Computed values

According to B3LYP, B2NP (space group P-4m2, No. 115) has a calculated band gap of 2.18 eV. According to PBEsol, Pd3Zn2Al (space group Cmmm, No. 65) has a calculated band gap of 0.00 eV. At the r2SCAN level, Hg7S5Te2 (space group R3m, No. 160) shows a calculated band gap of 0.00 eV. According to HSE06, YTiCu2 (space group P4/mmm, No. 123) has a calculated band gap of 0.00 eV. At the HSE06 level, YHfPt4Si2 (space group P-6m2) shows a calculated band gap of 0.00 eV. At the PBEsol level, VPd2Au (space group P4/mmm, No. 123) (-0.75% [100] uniaxial strain) shows a calculated band gap of 0.00 eV. According to optB88-vdW, ordered Hf0.25Zr0.75Ga (space group Cm, No. 8) has a calculated band gap of 0.00 eV. At the PBEsol level, lithium iron(III) oxide (space group C2/m, No. 12) shows a calculated band gap of 0.00 eV. According to N12-SX, In2Al2PAs3 (space group Cm) (on the lattice of Ga2Al2PAs3) has a calculated band gap of 1.67 eV. At the HSE06 level, TaMoN2 (space group Pmma) shows a calculated band gap of 0.00 eV. At the CAM-B3LYP level, InAl4As2Sb3 (space group Cm) (-2% uniaxial strain along [010]) shows a calculated band gap of 4.32 eV. At the HSE06 level, TiPdAu2 (space group Pmmn, No. 59) shows a calculated band gap of 0.00 eV.